Simulation summary

r²SCAN predicts that tetragonal Ag2CdSiSe4 (#121) ([001] axis strained by +1%, remaining dimensions unchanged) has a calculated band gap of 0.75 eV.
MS2 predicts that tetragonal CuGa3As2Se2 (#115) (1.5 GPa) has a calculated band gap of 0.28 eV.
r²SCAN predicts that rhombohedral Ag2AuIn (#160) (keeping the Ag2ZnIn lattice) has a calculated band gap of 0.00 eV.
HSE06 predicts that trigonal AlBNP (#156) has a calculated band gap of 2.18 eV.
MS-B86bl gives monoclinic KRbLaSbSe4 (#10) a calculated band gap of 1.40 eV.
PBE0 gives InGaAlBN4 (I-4) a calculated band gap of 3.86 eV.
N12 gives MgMn5SSe5 (Cm) (on the lattice of Ca5MgSSe5) a calculated band gap of 0.00 eV.
evGW0@r²SCAN gives tetragonal Zn2Hg3Te5 (#119) a calculated band gap of 0.76 eV.
HSEsol gives Pt3Zn (P-6m2) a calculated band gap of 0.00 eV.
HSE12s gives MgSiO3 post-perovskite (#63) a calculated band gap of 7.61 eV. In experiments on MgSiO3 (enstatite, Pbca), the band gap is 8.8 eV (300 K, normal-incidence specular reflectance).
HSE06 gives Na3Li3TePo2 (Imm2) a calculated band gap of 2.52 eV.
HSE06 gives tetragonal Sc3Ru2Au (#123) a calculated band gap of 0.00 eV.
HISS predicts that Nb3W5 (Im-3m) has a calculated band gap of 0.00 eV.
GLLB-SC predicts that trigonal Sn2TiS3Se3 (#156) (2 GPa) has a calculated band gap of 0.74 eV.
HSE06 predicts that half-Heusler MgCuSb has a calculated band gap of 0.00 eV.
MS0 gives tetragonal NbWRu6Si4 (#139) a calculated band gap of 0.00 eV.
DD-RSH-CAM+SOC gives rhombohedral CsClF6 (#148) ((0001) in-plane biaxial strain of +0.8%) a calculated band gap of 7.07 eV.
HSE06 gives tetragonal VCo3Al2 (#123) (remark: doubtful: the cell isn't fully relaxed) a calculated band gap of 0.00 eV.
HSE06 gives trigonal Ca3Se2Te (#164) (1 GPa) a calculated band gap of 2.30 eV.
HSE06 gives tetragonal CsLiHgSe2 (#119) a calculated band gap of 1.77 eV.
MVS predicts that rhombohedral Ag5Sn (#155) ((10-10) in-plane biaxial strain of +1.2%) has a calculated band gap of 0.00 eV.
HSE06 predicts that orthorhombic SrAgGe3 (#42) has a calculated band gap of 0.00 eV.
mTASK gives Rb2PdSe2 (Immm) (on the lattice of Cs2PdSe2) a calculated band gap of 1.57 eV.
HSE06 gives trigonal Al3P2As (#156) a calculated band gap of 2.05 eV.
HSE06 predicts that monoclinic La2Y2PSbBi2 (#10) ((100)-plane biaxial strain: +2.4%, cell clamped out of plane) has a calculated band gap of 0.00 eV.
GW (G₀W₀@PBEsol) gives orthorhombic Mg3ZnS4 (#65) a calculated band gap of 2.44 eV.
r²SCAN+D3(BJ) gives monoclinic SnPtS2TeSe (#12) (uniaxially strained by -1.2% along [010]) a calculated band gap of 0.70 eV.
HSE06 predicts that tetragonal BaIrGe (#129) ((001) in-plane biaxial strain of +1.5%) (remark: doubtful: it relaxed to a cell whose proportions differ from the given one's by over 8%) has a calculated band gap of 0.00 eV.
HSE06 gives tetragonal Y4CS3 (#139) a calculated band gap of 0.00 eV.
r²SCAN gives B1 InN ((110) in-plane biaxial strain of -0.8%) a calculated band gap of 0.48 eV. In the lab, unstrained InN (phase not stated) shows a band gap of 0.7 eV (typical value).
HISS predicts that rhombohedral Cu4Ni2Sn3Sb3 (#155) ((11-20)-plane biaxial strain: +3%, cell clamped out of plane) has a calculated band gap of 0.00 eV.
r²SCAN gives orthorhombic ScCoIr2B2 (#66) ((010) in-plane biaxial strain of +2%) a calculated band gap of 0.00 eV.